Computed values

PBEsol (partly with r2SCAN force constants) + T-matrix and Boltzmann transport run on InAs, Bi_As defect, 1 × 10²⁰ neutral defects per cubic centimeter (remark: the same calculation in r2SCAN missed its lab check; the host's gap nearly or wholly closes in this functional) finished: mean phonon-defect scattering rate τ⁻¹ at a frequency of 0.5 THz = 0.18 ns⁻¹, mean phonon-defect scattering rate τ⁻¹ at a frequency of 1 THz = 87 ns⁻¹, mean phonon-defect scattering rate τ⁻¹ at a frequency of 1.5 THz = 37 ns⁻¹, mean phonon-defect scattering rate τ⁻¹ at a frequency of 2 THz = 37 ns⁻¹
r2SCAN + T-matrix and Boltzmann transport run on rutile GeO2 (P42/mnm, #136), O vacancy, 1 × 10²⁰ neutral defects per cubic centimeter (remark: this method missed its lab check; a lower structure may have been missed; this charge state may not be the stable one) finished: mean phonon-defect scattering rate τ⁻¹ at a frequency of 1.5 THz = 1.4 ns⁻¹, mean phonon-defect scattering rate τ⁻¹ at a frequency of 2 THz = 6.1 ns⁻¹, mean phonon-defect scattering rate τ⁻¹ at a frequency of 3 THz = 140 ns⁻¹, mean phonon-defect scattering rate τ⁻¹ at a frequency of 4 THz = 92 ns⁻¹, mean phonon-defect scattering rate τ⁻¹ at a frequency of 6 THz = 65 ns⁻¹, mean phonon-defect scattering rate τ⁻¹ at a frequency of 8 THz = 59 ns⁻¹
r2SCAN + T-matrix and Boltzmann transport run on wurtzite ZnO (P63mc), interstitial Ni, charge +2, 2 unpaired electrons, no free-carrier scattering, 1e20 defects/cm³ (remark: this method missed its lab check on dopants that give free carriers; the defect's scattering is probably a little low; leaves out scattering by the defect's spin or reorientation) finished: mean phonon-defect scattering rate τ⁻¹ at a frequency of 1.5 THz = 5.9 ns⁻¹, mean phonon-defect scattering rate τ⁻¹ at a frequency of 2 THz = 62 ns⁻¹, mean phonon-defect scattering rate τ⁻¹ at a frequency of 3 THz = 81 ns⁻¹, mean phonon-defect scattering rate τ⁻¹ at a frequency of 4 THz = 95 ns⁻¹